First-principles data

hexagonal AlTe (space group P63/mmc, hexagonal) by DD-RSH-CAM with spin-orbit coupling → calculated electronic band gap 1.90 eV
GaAl(BO3)2 (space group Cc) by HSE06 → calculated electronic band gap 6.17 eV
cubic MoIn26SnP26 (space group F-43m, cubic) by r2SCAN+rVV10 → magnetic moment per atom 0.00 μB/atom
monoclinic Fe4CoSb2Te2 (space group Cm, monoclinic) by r2SCAN → D_calc 7.35 g/cm^3, energy relative to competing phases 133 meV per atom, cohesive energy E_c 3.66 eV atom⁻¹, electronic DOS g(E_F) 0.21 per eV per atom
tetragonal VAl2Ge (space group I4/mmm, tetragonal), (112)-oriented surface by r2SCAN → E_surf 1.07 J m-2
monoclinic Sc5Te4Se4 (space group P2/c, monoclinic) by r2SCAN+rVV10 → magnetic moment per atom 0.00 μB/atom
anti-bixbyite Mg3N2, (111)-oriented surface by r2SCAN → *NH3 adsorption energy ΔE from r2SCAN -0.94 eV
Lu2NiSi6 (space group C2/m), (001) surface, no spin by r2SCAN → E_surf 1.78 J m-2
triclinic Cs8Fe8SnSi15O48 (space group P1, triclinic) by r2SCAN+U → ΔE_f -2.61 eV atom⁻¹
Tb3Au3Sb4 (space group I-43d) by r2SCAN (remark: 4f moments left out) → magnetic moment per atom 0.00 μB/atom
trigonal AlSi3C3N (space group P3m1, trigonal) by r2SCAN → calculated electronic band gap 3.04 eV
TiNi15Cu14H16 (space group P1) by r2SCAN → magnetic moment per atom 0.00 μB/atom
tetragonal NdAcON (space group P4/mmm, tetragonal) by r2SCAN → D_calc 9.12 g/cm^3, electronic DOS g(E_F) 0.267 per eV per atom
triclinic La3B3N (space group P-1, triclinic) by r2SCAN → shear modulus 45 GPa, Young's modulus E 110 GPa
triclinic PdRuIr2Te8 (space group P-1, triclinic) by r2SCAN+rVV10 → B_0 92 GPa
monoclinic CsOH·3H2O (space group P21/c, monoclinic) by DD-r2SCANH with spin-orbit coupling → calculated electronic band gap 9.11 eV